First-principles data

Ag2 In1, (101)-oriented film, about 8 Å thick ({610} on the underlying cubic axes) by GGA-PBEsol => D(E) averaged from about 0.2 eV below to about 0.2 eV above EF 0.386 states/eV per atom